Computed values

1. Cs2ZrBr5I (I4mm): DFT (r2SCAN) lattice parameter a 7.906 Å, unit cell dimension c 11.15 Å
2. ordered BeSi0.75Ge0.25P0.5Sb0.5As (P1): DFT (r2SCAN) average nearest-neighbor distance around Si (CN = 4) 2.402 Å
3. RhNi4CuAl6 (Amm2), neutral H interstitial, 24-atom cell: DFT (r2SCAN) density of states within about 0.4 eV of the Fermi energy 0.342 states/eV per atom
4. V4Mo4Cr (I4/mmm): DFT-PBEsol wavenumber of the lowest-lying optical phonon at the Brillouin zone centre (negative if imaginary) 156.1 cm^-1
5. LuSBr (Pmmn), I substituting for S, 1 in 8: DFT (LDA) (remark: doubtful: it includes the strain energy of another functional's geometry) substitution energy 1.99 eV
6. Ba2AgZn4Al3 (P-4m2), neutral native silver interstitial (Ag_i), 40-atom cell: hybrid DFT (HSE06) density of states within about 0.4 eV of the Fermi energy 0.390 states/eV per atom
7. Sc2Fe2CSn2(010) slab (C2/m), 5.1 Å film: DFT-PBEsol vacuum work function 3.83 eV
8. Zr8Ge2C3N3 (P-3m1), neutral zirconium-site vacancy (V_Zr) (next to 6 N), 48-atom cell, from the pure elements: DFT-PBEsol formation energy 3.87 eV
9. β-MgMoO4, gallium atom occupying a magnesium lattice site (Ga_Mg) (site 2 of 2), 25% Ga: GAM M_tot per cell 1 Bohr magnetons, maximum local spin moment 0.265 Bohr magnetons
10. Hf2Sn (I4/mcm), arsenic atom occupying a tin lattice site (As_Sn), 1 in 8: DFT-PBEsol density of states within about 0.4 eV of the Fermi energy 0.443 states/eV per atom
11. AlBiSe (P2_1/m), ultrathin sheet, 1 layer: HSE06+D3 valence band maximum below the vacuum level 4.63 eV
12. ordered Sn0.3125Ge0.6875 (Pm), indium atom occupying a tin lattice site (In_Sn) (site 5 of 5), 1 in 10: hybrid DFT (HSE06) (remark: doubtful: it includes the strain energy of another functional's geometry) substitution energy 0.17 eV
13. Cs2PdI2Br4 (I4/mmm), neutral iodine on the bromine site (I_Br), 36-atom cell, from the pure elements: DFT (r2SCAN) formation energy 0.43 eV
14. CoSnF6(10-10) slab (R-3), 6.0 Å film: DFT-PBEsol surface energy per unit area 0.48 J/m²
15. antifluorite Mg2Si, cobalt atom occupying a magnesium lattice site (Co_Mg), 1 in 16: GAM (remark: doubtful: the moment doesn't fit the electron count, so bands are partly filled on this k-mesh) M_tot per cell 0.703 Bohr magnetons, maximum local spin moment 0.924 Bohr magnetons
16. SrCo2Ga2 (I4/mmm): SevenNet-0 (machine-learned potential) G_H 23.80 GPa, Hill-averaged Young's modulus 64.59 GPa, elastic stiffness coefficient c11 109.0 GPa, elastic stiffness coefficient c12 48.30 GPa, elastic stiffness coefficient c13 64.35 GPa, elastic stiffness coefficient c33 107.9 GPa
17. Y2TiPt3Al4 (P-4m2), neutral Y-on-Pt antisite (5-fold site), 30-atom cell: DFT (r2SCAN) average outward displacement of the defect's nearest neighbors 0.308 Å, largest host-atom relaxation distance 0.450 Å
18. AuIn8 (I4/mmm), (101) surface, 8.2 Å film: DFT (r2SCAN) (remark: doubtful: this method may have relaxed the cell to another structure than the given one) vacuum work function 3.88 eV
19. In2GaTeSe2 (P3m1): rev-vdW-DF2 computed HOMO-LUMO energy gap ΔE_HL 0.131 eV
20. Y6C2N (C2/m): DFT (r2SCAN) volume per atom 22.3 Å³ per atom
21. La6AlSb2, thin film exposing the (10-10) face, about 7 Å thick (on the ordered crystal's own axes), with Y for the outermost La: DFT-PBEsol density of states within about 0.2 eV of the Fermi energy 1.820 states/eV per atom
22. Sr2CaAl9 (R-3m), neutral aluminum-site vacancy (V_Al) (site 1 of 3), 48-atom cell, from the pure elements: PET-OMAD-S (machine-learned potential) formation energy 1.17 eV
23. BaLa4(101) slab (I4/mmm), 7.3 Å film: hybrid DFT (HSE06) vacuum work function 2.63 eV
24. Ca2SnSe4 (Pbam): HSEsol (remark: doubtful) m_h* (harmonic average over directions) 0.637 m₀